First-principles data

r2SCAN run on Sn2SiGeSe8 [P-1, No. 2] (remark: doubtful: it includes the strain energy of another functional's geometry) finished: energy of mixing from SnGeSe4 and SnSiSe4 in the P21/c structure = 3.681 meV/atom